Computed values

## Ti$_4$InSiN$_2$ in #187
HSE06 results
bulk modulus: 176 GPa

## titanium niobium silicide TiNb$_2$Si$_6$ in #21
HSE06 results
density of states within about 0.2 eV of the Fermi level: 0.203 states/eV per atom

## intermetallic Au$_3$SnBi$_2$ in #69
LDA results
density of states within about 0.4 eV of the Fermi level: 0.436 states/eV per atom

## MgCd3Se4 in P-42m, on the lattice of MnCd3Se4
PBEsol results
highest zone-centre vibration of the computed cell: 300.7 cm⁻¹

## intermetallic TiNbWAl in #99
HISS+SOC results
remark: without LO-TO splitting
highest zone-center phonon: 322 cm⁻¹

## Ca$_4$SeSF$_4$ in #12
r²SCAN+D3(BJ)-ATM results
calculated band gap: 3.56 eV

## actinium(III) oxide in #164, pressure: 16 GPa
HSE06 results
lattice constant a: 4.002 Å
lattice constant c: 5.787 Å
density: 10.38 g/cm³
mean distance to the nearest neighbour: 2.457 Å
shortest distance from O to its first shell of neighbours: 2.401 Å
longest distance from O to its first shell of neighbours: 2.680 Å
observed: Ac2O3 (hexagonal La2O3 type, P-3m1) at ambient pressure: density 9.19 g/cm³ (X-ray diffraction); Ac2O3 (hexagonal, P-3m1) at ambient pressure: a = 4.08, c = 6.3 Å

## In$_3$Ga$_3$NAs$_5$ in #25
PBEsol results
lowest optical phonon at the zone centre (negative if imaginary): -71.68 cm⁻¹

## ZrPdPt7 in Fmm2
PBEsol results
formation energy: -0.51 eV per atom

## cesium cobalt rhodium sulfide Cs$_2$CoRhS$_4$ in #44
HSE06 results
formation energy: -0.77 eV per atom

## rubidium yttrium chloride Rb$_3$YCl$_6$ in #148
r²SCAN+D3(BJ)-ATM results
formation energy: -2.50 eV per atom

## KYSe2 in P-3m1
DD-r²SCANH results
calculated smallest direct gap: 4.197 eV

## BeHg$_3$TeS$_3$ in #160
LDA results
volume: 23.4 Å³ per atom

## tantalum molybdenum carbide TaMoC$_2$ in #160
optB88-vdW results
density of states within about 0.2 eV of the Fermi level: 0.392 states/eV per atom
mean Fermi velocity: 4.938 10⁵ m/s

## intermetallic Ta$_2$Mn$_2$IrRh$_3$ in #69
PBEsol results
volume: 14.0 Å³ per atom

## intermetallic V$_2$Pd$_5$Pt in #139
HSE06 results
remark: not the ground state
formation energy: -0.51 eV per atom

## Sn$_4$PbGeSi$_2$ in #8, -1.5% isotropic strain within the (001) plane
HSEsol results
density of states within about 0.2 eV of the Fermi level: 0.037 states/eV per atom
energy relative to the unstrained cell: 4.128 meV/atom
mean in-plane stress, positive in tension: -1.585 GPa

## intermetallic Ga$_3$In$_2$Bi$_5$ in #119, +0.8% isotropic strain within the (100) plane
HSE12 results
energy relative to the unstrained cell: 1.184 meV/atom
mean in-plane stress, positive in tension: 0.665 GPa

## intermetallic NiCu in #51
r²SCAN+rVV10 results
density of states within about 0.2 eV of the Fermi level: 1.050 states/eV per atom
mean Fermi velocity: 2.474 10⁵ m/s

## nickel monosilicide in #59, under +1.5% shear between [010] and [100]
PBEsol results
density of states within about 0.2 eV of the Fermi level: 0.278 states/eV per atom
mean Fermi velocity: 5.764 10⁵ m/s
energy relative to the unstrained cell: 1.011 meV/atom
shear stress: 1.927 GPa

## CdSn3O4 in Amm2, -1% biaxial strain in the (001) plane
r²SCAN+D3(BJ) results
longest distance from Cd to its first shell of neighbours: 2.264 Å
strain normal to the (001) plane: 0.443 %

## K$_6$PbGeSe$_6$ in #8
r2SCAN results
mean electronic relative permittivity: 4.439
long-wavelength refractive index (mean over directions): 2.107

## intermetallic Ti$_2$Mo$_2$Ru in #139
rev-vdW-DF2 results
density of states within about 0.2 eV of the Fermi level: 0.484 states/eV per atom

## trifluorosilane in #36
HSE06+D3 results
lattice constant a: 5.871 Å
lattice constant b: 6.269 Å
lattice constant c: 8.516 Å
density: 1.824 g/cm³
mean distance to the nearest neighbour: 1.528 Å
shortest distance from H to its first shell of neighbours: 1.451 Å